Calculated properties

We ran DFT (r2SCAN) on YAlPAs [Pmm2] and found that its a is 4.109 Å, its cell parameter along the b axis is 4.184 Å and its c is 6.221 Å.
We ran rev-vdW-DF2 on BAs (boron monoarsenide) [P6_3/mmc] and found that its a is 3.389 Å, its ρ is 3.892 g/cm³, its ⟨dNN⟩ is 1.956 Å and its average layer-to-layer distance is 3.679 Å. Experiment gives BAs (F-43m) a density of 5.22 g/cm³.